First-principles data

CePtZn in Pnma by PET-OMat-S (machine-learned potential) → lowest optical phonon at the zone centre (negative if imaginary) 49.56 cm⁻¹
CrMnSe$_4$ in P2/m by rVV10 → lowest optical phonon at the zone centre (negative if imaginary) 101.5 cm⁻¹
LaAuO in R-3m by MACE-MPA-0 (machine-learned potential) → lowest optical phonon at the zone centre (negative if imaginary) 67.68 cm⁻¹
Sc$_2$SbSe in Pnma by GGA-PBEsol → lowest optical phonon at the zone centre (negative if imaginary) 67.33 cm⁻¹
Pb$_2$CdS$_3$ in Cmcm by PET-OMAD-S (machine-learned potential) → lowest optical phonon at the zone centre (negative if imaginary) -49.20 cm⁻¹
HfPdNiAl in P$\bar{3}$m1 by MACE-MPA-0 (machine-learned potential) → lowest optical phonon at the zone centre (negative if imaginary) 82.99 cm⁻¹
K2CdCl4 in C2/m by GGA-PBEsol → lowest optical phonon at the zone centre (negative if imaginary) 63.82 cm⁻¹
ScHf$_2$Zr$_3$N$_6$ in C2/m by GGA-PBEsol → lowest optical phonon at the zone centre (negative if imaginary) 119.4 cm⁻¹
InCuGa$_2$O$_4$ in P$\bar{6}$m2 by GGA-PBEsol → lowest optical phonon at the zone centre (negative if imaginary) 47.76 cm⁻¹
AgCu in Cmmm by PET-MAD-S 1.6 (machine-learned potential) → lowest optical phonon at the zone centre (negative if imaginary) 74.72 cm⁻¹
Fe4Co3Pd in I41/amd by r²SCAN → lowest optical phonon at the zone centre (negative if imaginary) 71.40 cm⁻¹
ScTiO in P4/nmm by GGA-PBEsol → lowest optical phonon at the zone centre (negative if imaginary) 175.4 cm⁻¹
RuPt$_5$ in P4/mmm by SevenNet-l3i5 (machine-learned potential) → lowest optical phonon at the zone centre (negative if imaginary) 40.95 cm⁻¹
YIr$_2$P$_2$ in P4/nmm by PET-MAD-S 1.6 (machine-learned potential) → lowest optical phonon at the zone centre (negative if imaginary) 63.34 cm⁻¹
Ta2MoGe2Si4 in C2 by MACE-MPA-0 (machine-learned potential) → lowest optical phonon at the zone centre (negative if imaginary) 119.5 cm⁻¹
NiCu$_2$Sn$_4$ in R$\bar{3}$m by GGA-PBEsol → lowest optical phonon at the zone centre (negative if imaginary) 67.50 cm⁻¹
MgCuP in P6$_3$mc by PET-MAD-S 1.6+D3(BJ) (machine-learned potential) → lowest optical phonon at the zone centre (negative if imaginary) 128.3 cm⁻¹
SrTe$_3$ in P$\bar{4}$2$_1$m by r²SCAN → lowest optical phonon at the zone centre (negative if imaginary) 31.86 cm⁻¹
ZrAgAl in I4mm by PET-OMAD-S (machine-learned potential) → lowest optical phonon at the zone centre (negative if imaginary) 116.3 cm⁻¹
YAu8Al2 in C2/m by PET-OMAD-S (machine-learned potential) → lowest optical phonon at the zone centre (negative if imaginary) 34.20 cm⁻¹
MgPt$_4$Pd$_4$ in I4/mmm by MACE-MPA-0 (machine-learned potential) → lowest optical phonon at the zone centre (negative if imaginary) 82.66 cm⁻¹
VRh$_8$ in I4/mmm by PET-OMAD-S (machine-learned potential) → lowest optical phonon at the zone centre (negative if imaginary) 140.0 cm⁻¹
Ta2WAl in P4/mmm by PET-MAD-S 1.6 (machine-learned potential) → lowest optical phonon at the zone centre (negative if imaginary) 94.49 cm⁻¹
SrMg$_2$Ag$_4$ in I4/mmm by PET-OMAD-S (machine-learned potential) → lowest optical phonon at the zone centre (negative if imaginary) 69.85 cm⁻¹